Calculated properties

Calculations on TiSn3O8 (C222) with DFT-r2SCAN yield a highest zone-centre vibration of the computed cell of 789.4 cm⁻¹ and an energy of mixing from TiO2 and SnO2 in the I41/amd structure of 17.18 meV/atom.
Calculations on Mg3Hf3Ir3InGa2 (Imm2) with DFT-r2SCAN yield a highest zone-centre vibration of the computed cell of 328.6 cm⁻¹ and an energy of mixing from MgHfIrIn and MgHfIrGa in the F-43m structure of 4.463 meV/atom.
With r2SCAN+D3(BJ), we obtain for YTiBr6 (R3) a highest zone-centre vibration of the computed cell of 266.3 cm⁻¹ and a largest spin moment on one atom of 0.924 μB.
With DFT-HSE06, we obtain for ZnNi2V2O8 (Cmce) a highest zone-centre vibration of the computed cell of 935.6 cm⁻¹, a largest spin moment on one atom of 1.737 μB and an energy of mixing from Zn3V2O8 and Ni3V2O8 in the Cmce structure of 0.458 meV/atom.
Calculations on PbS2 (Pnnm) with SG4 yield a highest zone-centre vibration of the computed cell of 491.4 cm⁻¹.
Calculations on BaCaH2O2At2 (Cm) with BEEF-vdW yield a highest zone-centre vibration of the computed cell of 3736 cm⁻¹ and an energy of mixing from CaHOAt and BaHOAt in the C2/m structure of 13.62 meV/atom.
Calculations on HfAuGa (F-43m) with MACE-MPA-0 (machine-learned potential) yield a highest zone-centre vibration of the computed cell of 171.6 cm⁻¹.
With DFT-PBEsol, we obtain for CuAlS2 (R-3m) a highest zone-centre vibration of the computed cell of 484.2 cm⁻¹.
Calculations on ordered Sr0.5Ca0.5RuSi0.5Ge0.5 (P4mm) with PET-OMAD-S (machine-learned potential) yield a highest zone-centre vibration of the computed cell of 370.5 cm⁻¹ and an energy of mixing from SrCaRu2Ge2 and SrCaRu2Si2 in the P4mm structure of -6.246 meV/atom.
With vdW-DF-cx, we obtain for Ca2AlNbO6 (Fm-3m) a highest zone-centre vibration of the computed cell of 897.0 cm⁻¹, a Poisson's ratio (Hill average) of 0.241, a longitudinal speed of sound in a polycrystal of 8.889 km/s, a transverse speed of sound in a polycrystal of 5.189 km/s and an elastic Debye temperature of 762.1 K.
With DFT-r2SCAN, we obtain for TiGeO4 (I-4m2) a highest zone-centre vibration of the computed cell of 833.4 cm⁻¹ and an energy of mixing from TiO2 and GeO2 in the I41/amd structure of 14.78 meV/atom.
Calculations on Hf2ZrTiS4Se4 (P1) with rVV10 yield a highest zone-centre vibration of the computed cell of 302.5 cm⁻¹.
Calculations on Pt3RhCu2Al6 (I4mm) with PET-OMAD-S (machine-learned potential) yield a highest zone-centre vibration of the computed cell of 341.0 cm⁻¹.
Calculations on CaVNiSb2 (F222) with PET-OMat-S (machine-learned potential) yield a highest zone-centre vibration of the computed cell of 268.8 cm⁻¹.
With PET-OMat-S (machine-learned potential), we obtain for AlGa4N4P (Cm) a highest zone-centre vibration of the computed cell of 659.6 cm⁻¹ and an energy of mixing from Al5N4P and Ga5N4P in the Imm2 structure of -19.61 meV/atom.
Calculations on In4PbGe3Te4 (Cm) with r2SCAN+rVV10 yield a highest zone-centre vibration of the computed cell of 250.5 cm⁻¹ and an energy of mixing from InGeTe and InPbTe in the R-3m structure of -2.661 meV/atom.
Calculations on BeZnSe2 (I-42d) with PET-MAD-S 1.6 (machine-learned potential) yield a highest zone-centre vibration of the computed cell of 515.5 cm⁻¹.
Calculations on LuNbO4 (P4/nbm) with DFT-r2SCAN yield a highest zone-centre vibration of the computed cell of 786.3 cm⁻¹.
With DFT-HSE06, we obtain for Mg2AlGa3O8 (R-3m) a highest zone-centre vibration of the computed cell of 723.2 cm⁻¹ and an energy of mixing from MgAl2O4 and MgGa2O4 in the Fd-3m structure of 5.463 meV/atom.
With PET-OMat-S (machine-learned potential), we obtain for ordered FeSi0.5Ge0.5 (P4/mmm) a highest zone-centre vibration of the computed cell of 334.4 cm⁻¹ and an energy of mixing from FeSi and FeGe in the Pm-3m structure of 38.33 meV/atom.
Calculations on W2Ga (Fmmm) with DFT-r2SCAN yield a highest zone-centre vibration of the computed cell of 227.7 cm⁻¹.
Calculations on Zr3RuPt2 (P4/mmm) with MACE-MPA-0 (machine-learned potential) yield a highest zone-centre vibration of the computed cell of 181.3 cm⁻¹.
Calculations on Sr3In4O9 (R32) with DFT-r2SCAN yield a highest zone-centre vibration of the computed cell of 656.3 cm⁻¹.
Calculations on In5P3SO2 (Pmm2) with DFT-r2SCAN (remark: doubtful: differences from other cells or methods may come from unequal k-meshes, smearings or other settings) yield a highest zone-centre vibration of the computed cell of 513.9 cm⁻¹.
Calculations on Zn2Cd4Te5Se (Cm) with DFT-HSE06 yield a highest zone-centre vibration of the computed cell of 193.8 cm⁻¹ and an energy of mixing from Cd6Te5Se and Zn6Te5Se in the Cm structure of 6.745 meV/atom.
Calculations on cubic spinel Zn2GeO4 (Fd-3m) with DFT-PBEsol yield a highest zone-centre vibration of the computed cell of 722.4 cm⁻¹.
Calculations on SrPt4Ag (F-43m) with HISS yield a highest zone-centre vibration of the computed cell of 225.9 cm⁻¹, a Poisson's ratio (Hill average) of 0.322, a longitudinal speed of sound in a polycrystal of 4.012 km/s, a transverse speed of sound in a polycrystal of 2.058 km/s and an elastic Debye temperature of 260.1 K.
Calculations on Zr3N (P6_322) with PET-OMat-S (machine-learned potential) yield a highest zone-centre vibration of the computed cell of 498.1 cm⁻¹.
Calculations on InN (F-43m) with DFT-r2SCAN yield a highest zone-centre vibration of the computed cell of 573.0 cm⁻¹.
With DFT-r2SCAN, we obtain for K2CaCdBiSb (I2_12_12_1) a highest zone-centre vibration of the computed cell of 203.4 cm⁻¹ and an energy of mixing from K2CaCdSb2 and K2CaCdBi2 in the P-4m2 structure of 1.082 meV/atom.
With SevenNet-l3i5 (machine-learned potential), we obtain for Li2MnSnSe4 (I-4) ((001)-plane biaxial strain: -3%) a highest zone-centre vibration of the computed cell of 336.2 cm⁻¹, an energy relative to the unstrained cell of 4.900 meV/atom and a mean in-plane stress, positive in tension of -1.024 GPa.
Calculations on chalcopyrite CuGaTe2 (I-42d) with PBEsol+U yield a highest zone-centre vibration of the computed cell of 206.8 cm⁻¹.